Calculated properties

Compound; Symmetry; Case; Method; Remark; Result
RbAlS2; Ama2; I-for-S substitution (I_S) (5-fold site), site fraction 1/16; PBEsol; -; "total spin magnetic moment of the cell 1 μB; largest on-site spin moment 0.144 μB"
Ru2Ir2Co5Pt; C2/m; -; TM; doubtful: it includes the strain energy of another functional's geometry; ΔEf 0.11 eV atom⁻¹
MnAl6; Cmcm; As-for-Mn substitution (As_Mn), site fraction 1/4; r2SCAN+rVV10; -; electronic DOS in a window of about ±0.4 eV centered on the Fermi energy 0.382 states/eV per atom
In2CoNiSb2; -; slab cut parallel to the (11-20) plane, film thickness ~9 Å, {110}-oriented with respect to the parent cubic axes, Au in place of the outermost Co; WC; -; electronic DOS in a window of about ±0.2 eV centered on the Fermi energy 0.360 states/eV per atom
In7GaSe6S2; P1; neutral In vacancy (V_In) (site 4 of 7), 32-atom simulation cell, with respect to the elemental phases; r2SCAN+rVV10; -; E_form 2.63 eV
TaCo7; Fm-3m; neutral Co vacancy (next to 12 Co), 32-atom cell; r²SCAN; -; "electronic DOS in a window of about ±0.4 eV centered on the Fermi energy 0.692 states/eV per atom; electron spin polarization in an energy window around EF -71.97 %; largest on-site spin moment 2.076 μB"
CeRuSn; C2/m; -; HSE12s; -; electronic DOS in a window of about ±0.2 eV centered on the Fermi energy 0.362 states/eV per atom
YPtAuIn; F-43m; Ni-for-Au substitution (Ni_Au), site fraction 1/8; r²SCAN; -; electronic DOS in a window of about ±0.4 eV centered on the Fermi energy 0.452 states/eV per atom
In2Ga2AlAs5; I-4m2; Pb substituting for In, 1 in 6; PBEsol; doubtful: it relaxed to a cell whose proportions differ from the given one's by over 8%; energy of substitution 1.34 eV
AlB2-type CrB2; -; (10-11) slab, d_slab = 7.7 Å; TM; -; magnetic moment per atom 0.12 μB/atom
Heusler ScNi2In; -; Nb-for-Sc substitution (Nb_Sc), 25% Nb doping; AM05; -; electronic DOS in a window of about ±0.4 eV centered on the Fermi energy 0.699 states/eV per atom
Nb2Ru; P-3m1; (10-10) slab, d_slab = 15.6 Å; HSE06; -; calculated energy gap 0.00 eV